At the DFT-HSE06 level, the point defect Zn_Mo (6-fold site) in tetragonal Mo₃B₂ (P4/mbm) (substituted fraction x = 1/18) shows an electronic density of states near the Fermi level (within about 0.4 eV) of 0.366 states/eV per atom.
At the DFT-PBEsol level, Ag substituting for Ni (site 2 of 2) in Co3Ni4 (I4/mmm) (5% Ag) shows an electronic density of states near the Fermi level (within about 0.4 eV) of 1.164 states/eV per atom, a spin polarization near E_F of -63.18 %, a M_tot per cell of 36.24 Bohr magnetons and a maximum spin magnetic moment on a single atom of 1.734 Bohr magnetons.
According to r2SCAN+SOC, Ba substituting for Sr in SrRu2BGe2 (P4/mmm) (1 in 4) has an electronic density of states near the Fermi level (within about 0.4 eV) of 0.380 states/eV per atom.
According to DFT-PBEsol, the point defect Y_La in tetragonal LaRhBN (P4/nmm) (substituted fraction x = 1/8) has an electronic density of states near the Fermi level (within about 0.4 eV) of 0.217 states/eV per atom.
At the r2SCAN+SOC level, tetragonal Sr₂Pd₅P₂ (P4/mmm) shows an electronic density of states near the Fermi level (within about 0.4 eV) of 0.356 states/eV per atom.
At the DFT-PBEsol level, the point defect Na_Ca in cubic BaCaZnIn (F4̄3m) (substituted fraction x = 1/8) (remark: doubtful) shows an electronic density of states near the Fermi level (within about 0.4 eV) of 0.737 states/eV per atom.
At the DFT-PBEsol level, tetragonal Mg₄IrZn (I4/mcm) shows an electronic density of states near the Fermi level (within about 0.4 eV) of 0.410 states/eV per atom.
At the vdW-DF3-opt1 level, the point defect Hg_Zn in orthorhombic Pd₇Au₃Zn₂ (Fmmm) (substituted fraction x = 1/6) shows an electronic density of states near the Fermi level (within about 0.4 eV) of 0.768 states/eV per atom.
At the r2SCAN+SOC level, tetragonal Ta₂Nb₅Pd (I4/mmm) shows an electronic density of states near the Fermi level (within about 0.4 eV) of 0.986 states/eV per atom.
According to SG4, the point defect Sb_Si (next to 4 Ni, 2 Rh and 4 Si) in tetragonal RhNiSi₂ (P4mm) (substituted fraction x = 1/16) has an electronic density of states near the Fermi level (within about 0.4 eV) of 0.345 states/eV per atom.
According to r2SCAN+SOC, monoclinic La₄GeP₂Se (P2/m) has an electronic density of states near the Fermi level (within about 0.4 eV) of 0.272 states/eV per atom.
According to optPBE-vdW, Sr4IrPt3Si4 (I-42m) has an electronic density of states near the Fermi level (within about 0.4 eV) of 0.521 states/eV per atom.
At the DFT-PBEsol level, the neutral point defect Hᵢ in cubic Mn₂Rh₆B (Fm3̄m) (36 atoms per supercell) shows an electronic density of states near the Fermi level (within about 0.4 eV) of 0.985 states/eV per atom, a spin polarization near E_F of 45.64 % and a M_tot per cell of 27.55 Bohr magnetons.
According to DFT-HSE06, the point defect Se_N (next to 1 Hf and 5 Ti) in tetragonal HfTi₂VN₄ (P4mm) (substituted fraction x = 1/16) has an electronic density of states near the Fermi level (within about 0.4 eV) of 0.169 states/eV per atom, a spin polarization near E_F of -12.54 %, a M_tot per cell of 10.46 Bohr magnetons and a maximum spin magnetic moment on a single atom of 2.024 Bohr magnetons.
At the DFT-r2SCAN level, the point defect Hf_Ta (15-fold site) in orthorhombic Ta₃AlC (Cmcm) (16.7% Hf doping) shows an electronic density of states near the Fermi level (within about 0.4 eV) of 0.384 states/eV per atom.
According to DFT-HSE06, the point defect As_Se in rhombohedral CuGePSe (R3m) (substituted fraction x = 1/13) has an electronic density of states near the Fermi level (within about 0.4 eV) of 0.121 states/eV per atom.